Calculated properties

the conversion of Al(CH3CH(CH2)CH3)2 and TiCl4 into Al(CH3CH(CH2)CH3)2Cl and TiCl3 (all adsorbed) on the aluminum-terminated (110) face of Al3Ti was studied in r²SCAN+rVV10//rev-vdW-DF2 (remark: the same calculation in rev-vdW-DF2 missed its lab check; further bonds break past the saddle), where its activation energy E_a (reference: reactants adsorbed separately) equals 0.64 eV. Within HISS, the V(Ge)-B(Si) complex in zinc-blende GeSi (atomically ordered alloy, net magnetization 1 μB/cell (q = 0), 0 μB/cell (q = -1)) (remark: the same atoms are lower as another defect; the spin is unsure; such values missed their lab check) is found to have a vertical photoluminescence energy for electron capture at charge 0 of 0.25 eV, a vertical photoionization energy for electron emission from charge state -1 of 0.97 eV, an E_em for hole capture at q = -1 (vertical, if radiative) of 0.39 eV and a vertical photoionization energy for hole emission from charge state 0 of 1.10 eV. a free-standing (-111) film of 6 cation layers cut from monoclinic (P21/c) HfO2 (bare, doped with 1 Nb for Hf and 1 N for O per 44 Å² cell, dopants in the middle layers) was studied in one-shot HSE06 on r²SCAN+rVV10 orbitals and geometries (remark: not checked against measurements; the k-mesh can miss a band edge), where its surface ionization potential on the side where the vacuum level lies higher equals 7.60 eV, its IE (lower-E_vac face) equals 7.54 eV, its electron affinity (E_vac − E_C), higher-E_vac face equals 2.98 eV, its electron affinity relative to the lower of the film's two vacuum levels equals 2.92 eV and its calculated bandgap (counting any surface states) equals 4.62 eV. Within rev-vdW-DF2, SiMe2(NMe2)2 adsorbed on bare Ni(111) (adsorbed as the whole molecule, 1.20 per square nanometre) is found to have a shortest N_ads–Ni_surf bond distance of 2.17 Å. Within PBEsol on r²SCAN+rVV10 geometries, In-doped anatase TiO2 with 2 In substituting for Ti and 1 oxygen vacancy per 24 formula units (lowest-energy atomic arrangement found, Pmm2 after optimization at zero stress, referred to ideal anatase axes a ≤ b) (remark: not checked against measurements) is found to have an average oxygen Born charge along a of -3.16 e, a bb component of the Born effective charge tensor averaged over O sites of -3.00 e and a mean O Born charge Z* parallel to the c axis of -2.77 e. rhodium silicide (Pnma, orthorhombic) was studied in r²SCAN + defect scattering theory (remark: not checked against measurements; this defect holds the excess only above a site fraction of about 4e-11 at 400 °C; only the initial slope, as a whole at.% may add far less), where its Δρ_0 per at.% excess Si, Si_Rh antisite-compensated, dilute limit equals 162 μΩ-cm. Within HSE06, near-interfacial V_O in an amorphous Al2O3/InGaZn4O7 bilayer, both layers amorphous (at a depth of 0.2 Å in amorphous InGaZn4O7 from interface 2, with 1 Al, 1 In and 1 Zn nearest neighbors) (remark: one site in one model; one charge is only metastable; the glass itself may hold the carrier; a lower structure may be missing; this method missed its lab check; includes rebonding) is found to have a vertical transition level relative to the a-InGaZn4O7 valence band maximum, q = +1 → +2 of 1.74 eV, an ionic relaxation energy in charge state +2 after a vertical transition from charge state +1 of 0.97 eV and a mass-weighted structural difference between the equilibrium geometries in charge states +2 and +1 of 4.6 amu^½ Å. Fe(Ga) in monoclinic gallium oxide (charge state +1, S = 2, Ga site with 6 O neighbors at 2.00 Å on average, approximate C1 symmetry) was studied in r²SCAN on HSE06 geometries (remark: the ground state is unsure), where its sum of Fe atomic spin populations equals 3.44 electrons, its sum of Ga atomic spin populations equals 0.04 electrons and its sum of O atomic spin populations equals 0.51 electrons.